| crystal | space group | case | theory | remark | result |
|---|---|---|---|---|---|
| CuGa<sub>7</sub>Ti<sub>8</sub>O<sub>28</sub> | P1 | - | HSE | - | theoretical fundamental gap including spin–orbit effects 2.20 eV; volumetric mass density 4.13 g/cm3; signed distance to the hull of all other phases (positive above) 116 meV atom⁻¹ |
| Co8Pt3 | C2/m | - | r²SCAN | - | formation enthalpy -0.1 eV per atom |
| Cu<sub>3</sub>ZnGa<sub>2</sub>Si<sub>5</sub>AsP<sub>12</sub> | I-4 | - | r²SCAN | - | magnetic moment per atom 0.0 μB per atom |
| Hf<sub>3</sub>NbGaGe<sub>7</sub> | Imm2 | - | r²SCAN | - | theoretical band-gap energy 0.0 eV |
| half-Heusler ZrNiSn | F-43m | temperature: 300, doping: 20 | scattering in proportion to the density of states in r²SCAN with spin-orbit coupling | - | S (n-type, 10²⁰ cm⁻³, 300 K, τ ∝ 1/DOS) -139 uV/K; Seebeck coefficient α at room temperature for 10²⁰ cm⁻³ hole doping with relaxation time τ ∝ 1/DOS 203 uV/K |
| SiOS3 | P31 | N on O's site | the study of a defect (r²SCAN+rVV10, along one configuration coordinate) | relaxed again to a volume 9% smaller than its try's | defect emission linewidth (FWHM) at room temperature 0.46 eV; defect electron-phonon coupling strength (Huang-Rhys S) 12.8 |
| Y<sub>3</sub>As<sub>5</sub>O<sub>12</sub> | R3 | - | HSE | - | theoretical direct band gap 4.90 eV; theoretical fundamental gap including spin–orbit effects 4.85 eV; volumetric mass density 4.69 g/cm3; signed distance to the hull of all other phases (positive above) 39 meV atom⁻¹ |
| CaCoPt<sub>5</sub>Sb | P4/mmm | (112)-oriented surface | r²SCAN | on (112), with the saddle 0.13 eV below the gas | r2SCAN activation energy for H<sub>2</sub>O dissociation from the gas phase 0.00 eV |
| Mg<sub>8</sub>Hg<sub>7</sub>RhTe<sub>16</sub> | R3m | - | r²SCAN+rVV10 | - | magnetic moment per atom 0.0 μB per atom |
| ScTiN<sub>2</sub> | R-3m | (10-14)-oriented surface, sites: 1 | RPA, on RPBE's structures | - | hydrogen adsorption energy in the random phase approximation 0.69 eV |
| ordered Cd<sub>0.0625</sub>Zn<sub>0.9375</sub> | P-6m2 | - | r²SCAN+rVV10 | - | formation enthalpy 0.0 eV per atom |
| HfZrO4 | P212121 | - | r²SCAN | - | ε<sub>∞</sub> (r2SCAN) 4.91 |
| Ca<sub>2</sub>ThMoO<sub>4</sub>(PO<sub>4</sub>)<sub>2</sub> | I4<sub>1</sub>/amd | (110)-oriented surface | r²SCAN | - | γ<sub>surf</sub> 0.8 J m⁻² |
| Nb4CoGa | P4/mcc | - | revTPSS | - | volumetric mass density 8.61 g/cm3; DOS at the Fermi level 0.83 per eV per atom |
| KTlLa<sub>4</sub>O<sub>4</sub>Te<sub>3</sub> | P4/mmm | - | r²SCAN | - | formation enthalpy -2.7 eV per atom |
| NaSr<sub>3</sub>GaSbAsTe<sub>2</sub> | P2<sub>1</sub>/c | - | HSE | - | theoretical band-gap energy 1.7 eV |